Computed values

When a vacancy on the O sublattice (V_O) in polar orthorhombic HfO₂ [Pca2₁] (charge -1, spin 1/2, on the O site with 4 Hf at a mean 2.18 Å, about C1 symmetry, nucleus: Hf with 6 O at 2.10 to 2.22 Å, 3.31 Å from the atom with the most spin) is calculated with r2SCAN on HSE06 geometries (remark: hardly checked against measurements for such a metal; the electron may be partly the host's own; the orbital term is left out, and may be large; the isotropic part lacks core polarization), the A_iso(¹⁷⁷Hf) is -22.7 MHz and the dipolar ¹⁷⁷Hf hyperfine coupling constant T (A∥ = a_iso + 2T) is 4.71 MHz.
We ran PBEsol on HSE06 geometries on a vacancy of O next to a vacancy of O in HfSiO4 [I41/amd] (charge -1, spin 1/2, about C1 symmetry, nucleus: Hf with 6 O at 2.13 to 2.58 Å, with the most spin) (remark: hardly checked against measurements for such a metal; this charge is never the stable one; the orbital term is left out, and may be large; the isotropic part lacks core polarization) and found that its A_iso(¹⁷⁷Hf) is -14.4 MHz and its dipolar ¹⁷⁷Hf hyperfine coupling constant T (A∥ = a_iso + 2T) is -6.90 MHz.
We ran HSE06 on a vacancy on the O sublattice (V_O) in ordered Hf₀.₅Zr₀.₅O₂ [Pc] (polar orthorhombic phase, Hf and Zr in alternate (001) planes, charge -1, spin 1/2, on the O site with 2 Hf and 2 Zr at a mean 2.19 Å, about C1 symmetry, nucleus: Hf with 7 O at 2.04 to 2.23 Å, 3.93 Å from the atom with the most spin) (remark: hardly checked against measurements for such a metal; the isotropic part lacks core polarization) and found that its A_iso(¹⁷⁷Hf) is 7.77 MHz and its dipolar ¹⁷⁷Hf hyperfine coupling constant T (A∥ = a_iso + 2T) is 0.36 MHz.